Compound  System  Theory  Shortest adsorbate-to-substrate O–Ru bond distance [Å]  C-H bond length of the adsorbed species [Å]  C-O bond length of the adsorbed species [Å]
CH3O adsorbed on Ru(0001) precovered with 1.9 (Cp) per nm²  1.59 nm² cell  rev-vdW-DF2  2.15  1.10  1.42